First-principles data

PBEsol on HSE06 geometries run on 4H-SiC (space group P63mc), Mg on Si's site next to Mg on Si's site, 4H polytype, charge -1, spin 3/2, on the hexagonal site of Si and the quasi-cubic site of Si, about C1 symmetry, nucleus: Mg with 4 C at 2.05 to 2.17 Å, part of the defect, 2.07 Å from the atom with the most spin (remark: the sign means little, as η is near 1) finished: ²⁵Mg quadrupolar coupling constant CQ = 7.68 MHz
HSE06 run on baddeleyite (ZrO2), Cl_O-Mg_Zr, charge -2, spin 1/2, on the O site with 3 Zr at a mean 2.09 Å, about C1 symmetry, nucleus: Mg with 5 O at 1.97 to 2.25 Å and 1 Cl at 2.35 Å, part of the defect, 4.63 Å from the atom with the most spin finished: ²⁵Mg quadrupolar coupling constant CQ = -5.50 MHz, quadrupole asymmetry parameter = 0.85, Voronoi spin population of the atom = 0.000 electrons
PBEsol on HSE06 geometries run on α-Al2O3 (space group R-3c), C_Al-Mg_Al, charge +2, spin 1, about C1 symmetry, nucleus: Mg with 6 O at 1.94 to 2.25 Å, part of the defect, 1.97 Å from the atom with the most spin (remark: the sign means little, as η is near 1) finished: ²⁵Mg quadrupolar coupling constant CQ = 6.49 MHz
r²SCAN on HSE06 geometries run on wurtzite AlN (space group P6_3mc), Mg_Al-Zn_Al, charge +1, spin 3/2, about C1 symmetry, nucleus: Mg with 4 N at 1.98 to 2.25 Å, part of the defect, 2.25 Å from the atom with the most spin (remark: the ground state is unsure) finished: ²⁵Mg quadrupolar coupling constant CQ = 18.1 MHz, Voronoi spin population of the atom = 0.035 electrons
PBEsol on HSE06 geometries run on rock salt MgO, N_O-V_Mg, charge 0, spin 1/2, about Cs symmetry, nucleus: Mg with 5 O at 1.96 to 2.14 Å and 1 N at 2.10 Å, 2.1 Å from the atom with the most spin (remark: this charge is never the stable one) finished: ²⁵Mg quadrupolar coupling constant CQ = -4.81 MHz, Voronoi spin population of the atom = 0.035 electrons
DD-PBE0 on HSE06 geometries run on monoclinic HfO2 (space group P21/c), Mg on Hf's site next to W on Hf's site, charge -1, spin 1/2, about C1 symmetry, nucleus: Mg with 7 O at 2.04 to 2.46 Å, part of the defect, 3.19 Å from the atom with the most spin finished: ²⁵Mg quadrupolar coupling constant CQ = 5.63 MHz, Voronoi spin population of the atom = 0.002 electrons